First-principles data

B3PW91 run on triclinic Bi1 Cr1 S3 (P-1, #2), substitutional tin impurity at the bismuth site, substituted fraction x = 1/6 finished: total magnetic moment per cell = 17 μB, maximum local spin moment = 3.069 μB
PBEsol run on hexagonal Cd2 Hg1 S3 (P63mc, #186), neutral cadmium vacancy (site 2 of 2), 36 atoms/cell (remark: doubtful) finished: total magnetic moment per cell = 0.441 μB, maximum local spin moment = 0.079 μB
LDA run on monoclinic Ag2 Ge1 Hg1 S3 Te1 (Cm, #8), substitutional bismuth impurity at the tellurium site, substituted fraction x = 1/4 (remark: doubtful) finished: total magnetic moment per cell = 0.459 μB, maximum local spin moment = 0.148 μB
optPBE-vdW run on Sc2ZnO4 spinel, substitutional copper impurity at the zinc site, substituted fraction x = 1/4 finished: total magnetic moment per cell = 0.999 μB, maximum local spin moment = 0.595 μB
r²SCAN run on orthorhombic Se4 Sn1 Sr2 (Ama2, #40), substitutional bismuth impurity at the selenium site (4-fold site), substituted fraction x = 1/16 finished: total magnetic moment per cell = 1 μB, maximum local spin moment = 0.348 μB
HSE06 run on tetragonal Co2 Pd1 Sc3 (P4/mmm, #123), substitutional aluminum impurity at the cobalt site, substituted fraction x = 1/8 (remark: doubtful) finished: total magnetic moment per cell = 3.42 μB
mBEEF run on Ba3SiO5 (I4/mcm), Pt substituting for Si, 1 in 4 finished: total magnetic moment per cell = 2.003 μB, maximum local spin moment = 0.787 μB
LDA run on rhombohedral As4 Ga7 P3 (R3m, #160), neutral arsenic vacancy (site 2 of 4), 42 atoms/cell (remark: doubtful) finished: total magnetic moment per cell = 0.002 μB, maximum local spin moment = 0.000 μB